First-principles data

r2SCAN gives Cu4As [I4/m] (+2.4% uniaxial strain along [110], other dimensions held) an average nearest-neighbour interatomic distance of 2.559 Å, a smallest first-neighbour distance of arsenic of 2.564 Å and a largest As–ligand distance in the first coordination shell of 2.672 Å.

r2SCAN gives VCo3Al2 [P4/mmm] a lowest ω<sub>opt</sub>(Γ) (< 0 if imaginary) of 152.4 cm-1.

PBEsol predicts that FeNi<sub>5</sub> [P-6m2, hexagonal] has a DOS within ~0.2 eV of E<sub>F</sub> of 1.441 states/eV per atom, a spin polarization around the Fermi energy of -72.36 %, a modulus of rigidity (Hill average) of 91.72 GPa, a Hill-averaged Young's modulus of 241.3 GPa, a C11 of 359.6 GPa and a C12 of 166.0 GPa.

MACE-MPA-0 (machine-learned potential) gives MgZnO2 [R-3m] a formation energy from the elements of -2.13 eV/atom.

rVV10 gives MoWF10 [P-1] a V/N of 13.8 Å3/atom.

LDA predicts that MgGeP<sub>2</sub>O<sub>8</sub> [C2/m, monoclinic] (remark: doubtful) has a hole effective mass (harmonic mean over directions) of 1.826 mₑ.

PET-OMat-S (machine-learned potential) gives MnNiIrPt [Pmmm, orthorhombic] (same cell size and shape as VNiIrPt) a lowest ω<sub>opt</sub>(Γ) (< 0 if imaginary) of 115.4 cm-1.

PBEsol predicts that Li<sub>6</sub>NCl<sub>3</sub> [P-3m1, trigonal] has a calculated smallest direct gap of 2.161 eV.

HSE06 predicts that MgCdSi<sub>2</sub>P<sub>4</sub> [I-4, tetragonal] (biaxially strained by +1.2% in the (001) plane) has a V/N of 21.2 Å3/atom.

optPBE-vdW gives La<sub>2</sub>In<sub>2</sub>TeSe<sub>3</sub> [Pm, monoclinic] a lowest ω<sub>opt</sub>(Γ) (< 0 if imaginary) of 31.69 cm-1.

r2SCAN gives Rb3K3Hg3Te2Se [Imm2] (at 2 GPa) a largest Rb–ligand distance in the first coordination shell of 4.360 Å and a change in cell volume of -9.033 %.

MACE-MPA-0 (machine-learned potential) predicts that CrCuTe4 [P2/m] (-1.5% biaxial strain in the (100) plane) has an energy relative to the unstrained structure of 2.315 meV/atom and an average of the two in-plane principal stresses (tension taken as positive) of -0.923 GPa.

HSE06 predicts that AgCuGa2Se4 [I-4] (at 6 GPa) has a calculated smallest direct gap of 1.608 eV.

HSE06 predicts that Pd2RhAl [P4/mmm] has a lowest ω<sub>opt</sub>(Γ) (< 0 if imaginary) of 127.8 cm-1.

PBEsol predicts that Ti3Pt3PbSi2 [Imm2] (remark: doubtful) has an average electron effective mass of 0.68 mₑ.

PBEsol predicts that CsNaPdH<sub>2</sub> [R3m, rhombohedral] has a calculated VBM–CBM gap of 1.74 eV.